First-principles data

Cu2ZnSnSe3S [Cm] by GW (G0W0 from HSE06) -> Z(VBM) 0.73, spectral weight of the quasiparticle peak at the CBM 0.78
Cu2HgGeSe2S2 [Fmm2] by GW (G0W0 from HSE06) -> Z(VBM) 0.74, spectral weight of the quasiparticle peak at the CBM 0.79
ordered In0.125Ga0.875N [Cm] by GW (G0W0 from r²SCAN) -> Z(VBM) 0.78, spectral weight of the quasiparticle peak at the CBM 0.81, theoretical band gap in the presence of spin-orbit coupling 2.90 eV
BaAgAs [P63/mmc] by GW (G0W0 from r²SCAN) -> Z(VBM) 0.73, spectral weight of the quasiparticle peak at the CBM 0.74
stannite Cu2CdSnTe4 by GW (G0W0 from HSE06) -> Z(VBM) 0.74, spectral weight of the quasiparticle peak at the CBM 0.78
IrGa3 [P42/mnm] by GW (G0W0 from HSE06) -> Z(VBM) 0.77, spectral weight of the quasiparticle peak at the CBM 0.76
LiYb2Cl5 [C2/c] by GW (G0W0 from r²SCAN) -> Z(VBM) 0.61, spectral weight of the quasiparticle peak at the CBM 0.83
stannite Ag2CdSnSe4 by GW (G0W0 from HSE06) -> Z(VBM) 0.75, spectral weight of the quasiparticle peak at the CBM 0.78
LaPdScSe3 [P2_1/m] by GW (G0W0 from HSE06) -> Z(VBM) 0.75, spectral weight of the quasiparticle peak at the CBM 0.77
CuInW2O8 [C2/c] by GW (G0W0 from r²SCAN) -> Z(VBM) 0.56, spectral weight of the quasiparticle peak at the CBM 0.71
Cu2SiSe3 [Cc] by GW (G0W0 from r²SCAN) -> Z(VBM) 0.71, spectral weight of the quasiparticle peak at the CBM 0.77
Ag2CdGeTe3Se [Cm] by GW (G0W0 from HSE06) -> Z(VBM) 0.75, spectral weight of the quasiparticle peak at the CBM 0.76
Cu2MgSiS4 [I-42m] by GW (G0W0 from r²SCAN) -> Z(VBM) 0.72, spectral weight of the quasiparticle peak at the CBM 0.80